Computed values

| compound | symmetry | system | theory | remark | calculated E_g (optical) [eV] | observed |
|---|---|---|---|---|---|---|
| AsI3 | R-3 | r2SCAN+rVV10 optimized structure | r²SCAN+rVV10 with independent particles and HSE06's gap, where absorption reaches 1 per μm | by direct transitions alone, 0.06 eV above the indirect gap | 2.88 | band gap = 2.08 eV (293 K, indirect, optical absorption) |
| LiBaF3 | Pm-3m | on the r2SCAN structure | r²SCAN with independent particles and HSE06's gap, where absorption reaches 1 per μm | - | 9.60 | band gap = 9.8 eV |